Task: estimate the r2SCAN+U result for Ag2MnF5 in C2/c.
Answer: pressure coefficient of the band gap dE_g/dP -25.4 meV/GPa, theoretical V(dE_g/dV) 1.41 eV, theoretical change in the smallest direct energy gap per unit volumetric strain 1.04 eV, volume scaling exponent of the magnetic moment 0.09 and bulk modulus under hydrostatic loading 55.4 GPa

In the lab, WO3 (P21/c) shows a bulk modulus of 27 GPa.
Q: What does r2SCAN give for tungstic oxide in No. 63?
A: The pressure coefficient of the band gap dE_g/dP is -24.2 meV/GPa, the theoretical V(dE_g/dV) is 3.70 eV, the theoretical change in the smallest direct energy gap per unit volumetric strain is 4.23 eV and the bulk modulus under hydrostatic loading is 153 GPa.

Q: What does r2SCAN give for Na5Eu4Si4O16F in No. 82?
A: The pressure coefficient of the band gap dE_g/dP is 13.4 meV/GPa, the theoretical V(dE_g/dV) is -1.39 eV, the volume scaling exponent of the magnetic moment is 0.17 and the bulk modulus under hydrostatic loading is 104 GPa.

Task: estimate the r2SCAN+rVV10 result for Ca6Te5 in C2/m.
Answer: pressure coefficient of the band gap dE_g/dP -1.1 meV/GPa, theoretical V(dE_g/dV) 0.04 eV, theoretical change in the smallest direct energy gap per unit volumetric strain 0.07 eV and bulk modulus under hydrostatic loading 35.7 GPa

Q: What does r2SCAN give for Ca2NiN2 in No. 139?
A: The pressure coefficient of the band gap dE_g/dP is -14.1 meV/GPa, the theoretical V(dE_g/dV) is 1.29 eV, the theoretical change in the smallest direct energy gap per unit volumetric strain is 1.08 eV, the volume scaling exponent of the magnetic moment is 0.13 and the bulk modulus under hydrostatic loading is 91.5 GPa.

Q: What does r2SCAN give for YSiF7 in No. 14?
A: The pressure coefficient of the band gap dE_g/dP is 40.4 meV/GPa, the theoretical V(dE_g/dV) is -2.79 eV, the theoretical change in the smallest direct energy gap per unit volumetric strain is -3.07 eV and the bulk modulus under hydrostatic loading is 69.1 GPa.

Task: estimate the r2SCAN result for BaErCuS3 in No. 63 (remark: 4f levels left out).
Answer: pressure coefficient of the band gap dE_g/dP -15.0 meV/GPa, theoretical V(dE_g/dV) 0.91 eV, theoretical change in the smallest direct energy gap per unit volumetric strain 0.08 eV and bulk modulus under hydrostatic loading 60.3 GPa

Q: What does r2SCAN+rVV10 give for formic acid (CH2O2) in Pna21?
A: The pressure coefficient of the band gap dE_g/dP is -21.7 meV/GPa, the theoretical V(dE_g/dV) is 0.29 eV, the theoretical change in the smallest direct energy gap per unit volumetric strain is -0.29 eV and the bulk modulus under hydrostatic loading is 13.3 GPa.

Task: estimate the r2SCAN+rVV10 result for C9H4Cl3IO in No. 2.
Answer: pressure coefficient of the band gap dE_g/dP -105 meV/GPa, theoretical V(dE_g/dV) 1.11 eV, theoretical change in the smallest direct energy gap per unit volumetric strain 1.04 eV and bulk modulus under hydrostatic loading 10.5 GPa

Q: What does r2SCAN give for KCdAsO4 in No. 148?
A: The pressure coefficient of the band gap dE_g/dP is 54.1 meV/GPa, the theoretical V(dE_g/dV) is -3.22 eV, the theoretical change in the smallest direct energy gap per unit volumetric strain is -3.97 eV and the bulk modulus under hydrostatic loading is 59.5 GPa.

Q: What does r2SCAN give for MgGaON in Pca21?
A: The pressure coefficient of the band gap dE_g/dP is 34.8 meV/GPa, the theoretical V(dE_g/dV) is -5.36 eV, the theoretical change in the smallest direct energy gap per unit volumetric strain is -5.48 eV and the bulk modulus under hydrostatic loading is 154 GPa.

Q: What does r2SCAN+rVV10 give for CsNdZnTe3 in No. 63 (remark: 4f levels left out)?
A: The pressure coefficient of the band gap dE_g/dP is -112 meV/GPa, the theoretical V(dE_g/dV) is 2.25 eV, the theoretical change in the smallest direct energy gap per unit volumetric strain is 1.07 eV and the bulk modulus under hydrostatic loading is 20.1 GPa.

Q: What does r2SCAN+U give for Bi5Fe2O12 in No. 12?
A: The pressure coefficient of the band gap dE_g/dP is 13.3 meV/GPa, the theoretical V(dE_g/dV) is -1.77 eV, the theoretical change in the smallest direct energy gap per unit volumetric strain is -1.84 eV, the volume scaling exponent of the magnetic moment is 0.07 and the bulk modulus under hydrostatic loading is 133 GPa.

Q: What does r2SCAN+U give for BaFe(BO3)2 in P-1?
A: The pressure coefficient of the band gap dE_g/dP is 5.2 meV/GPa, the theoretical V(dE_g/dV) is -0.46 eV, the theoretical change in the smallest direct energy gap per unit volumetric strain is -1.05 eV, the volume scaling exponent of the magnetic moment is 0.55 and the bulk modulus under hydrostatic loading is 88.3 GPa.

Task: estimate the r2SCAN result for BaAlIrO6 in No. 149.
Answer: pressure coefficient of the band gap dE_g/dP 4.3 meV/GPa, theoretical V(dE_g/dV) -0.39 eV, theoretical change in the smallest direct energy gap per unit volumetric strain -0.44 eV, volume scaling exponent of the magnetic moment 0.08 and bulk modulus under hydrostatic loading 91.1 GPa

In experiments on La2CuO4 (orthorhombic, Cmce), the bulk modulus is 112.5 GPa (single crystal, 297 K, from single-crystal elastic constants, resonant ultrasound).
Task: estimate the r2SCAN result for T-lanthanum copper oxide in No. 139.
Answer: pressure coefficient of the band gap dE_g/dP 1.2 meV/GPa, theoretical V(dE_g/dV) -0.19 eV, theoretical change in the smallest direct energy gap per unit volumetric strain -0.30 eV, volume scaling exponent of the magnetic moment 0.42 and bulk modulus under hydrostatic loading 162 GPa